First-principles data

GaAlIn3SbAs4 (Cm) | BLYP+D3 (remark: doubtful: it includes the strain energy of another functional's geometry) | enthalpy of mixing ΔH_mix from the Cm end members In3Ga2SbAs4 and In3Al2SbAs4 -3.053 meV atom⁻¹